Computed values

With RPBE, we obtain for Zr₂Zn (I4/mmm, #139) an E_ads(H) − E_ads(OH) (RPBE) of 1.14 eV.

Calculations on Ti₃MoGa₂ (P3̄m1, #164) (slab: large) with RPBE yield an E_ads(H) − E_ads(OH) (RPBE) of 0.98 eV.